First-principles data

Compound  Symmetry  System  Method  Seebeck coefficient with 10¹⁹ electrons per cm³ at 600 K, with scattering in proportion to the density of states [μV/K]  Seebeck coefficient with 10¹⁹ holes per cm³ at 600 K, with scattering in proportion to the density of states [μV/K]
Cu2CdSiTe2Se2  Fmm2  temperature: 600, bands: hse06, doping: 19  Boltzmann transport with scattering in proportion to the density of states (r²SCAN's bands fitted to HSE06's, with spin-orbit coupling)  -165  243
PbCuAsO4  P-1  temperature: 600, bands: hse06, doping: 19  Boltzmann transport with scattering in proportion to the density of states (r²SCAN's bands fitted to HSE06's, with spin-orbit coupling)  -315  521
Cu2CdGeTe2Se2  Fmm2  temperature: 600, bands: hse06, doping: 19  Boltzmann transport with scattering in proportion to the density of states (r²SCAN's bands fitted to HSE06's, with spin-orbit coupling)  -168  227
half-Heusler ScNiSb  -  temperature: 600, bands: hse06, doping: 19  Boltzmann transport with scattering in proportion to the density of states (r²SCAN's bands fitted to HSE06's, with spin-orbit coupling)  -127  270
ScInSe2  R-3m  temperature: 600, bands: hse06, doping: 19  Boltzmann transport with scattering in proportion to the density of states (r²SCAN's bands fitted to HSE06's, with spin-orbit coupling)  -244  164
Cu2HgSiSe2S2  C2  temperature: 600, bands: hse06, doping: 19  Boltzmann transport with scattering in proportion to the density of states (r²SCAN's bands fitted to HSE06's, with spin-orbit coupling)  -120  294
BeZnSi2P4  I-4  temperature: 600, bands: hse06, doping: 19  Boltzmann transport with scattering in proportion to the density of states (r²SCAN's bands fitted to HSE06's, with spin-orbit coupling)  -328  379
CdAlSbTe  R3m  temperature: 600, bands: hse06, doping: 19  Boltzmann transport with scattering in proportion to the density of states (r²SCAN's bands fitted to HSE06's, with spin-orbit coupling)  -154  199
orthorhombic BiTaO4  -  temperature: 600, bands: hse06, doping: 19  Boltzmann transport with scattering in proportion to the density of states (r²SCAN's bands fitted to HSE06's, with spin-orbit coupling)  -411  553
Al2SiTe  I-42d  temperature: 600, bands: hse06, doping: 19  Boltzmann transport with scattering in proportion to the density of states (r²SCAN's bands fitted to HSE06's, with spin-orbit coupling)  -324  263
Ba2ZnSb2  Ibam  temperature: 600, bands: hse06, doping: 19  Boltzmann transport with scattering in proportion to the density of states (r²SCAN's bands fitted to HSE06's, with spin-orbit coupling)  -350  285